Computed values

AlPb2TaO6 in Pmm2 | DFT (r2SCAN) (remark: doubtful) | average electron effective mass 0.46 m0
Sc3GaAl2N6 in Cm | DFT (PBEsol) | average electron effective mass 1.05 m0